DFT results

compound; system; method; remark; energy change of reaction from isolated reactants to adsorbed products [eV]
NH2/NH-terminated amorphous Si3N4 (4.3 NH2/nm², 4.3 NH/nm²); "reaction MoO2Br2 → MoO2Br2* (in which the surface's Si-N bond parts) at a full inhibitor layer of acetylacetone (enol) (bound by Hacac + NH2* → C5H7O2* + NH3; 3.4 per nm²), less one molecule per cell,, lateral cell area: 1.16 nm²"; optB88-vdW//r2SCAN+rVV10; "not checked against measurements; its edge-sharing tetrahedra may be unusually reactive; one patch of a glass that a learned potential made; the slab has a lower form"; -1.08